DFT results

Compound	Space group	Method	Average C_abs/V of a small sphere in water (λ = 700–1350 nm) [μm² per μm³]	Average C_abs/V of a small sphere in water (λ = 400–700 nm) [μm² per μm³]
Pt2SrB	P6_222	r2SCAN	5.8	18.9
Nb3GaN4	Pm-3m	r2SCAN	1.24	37.5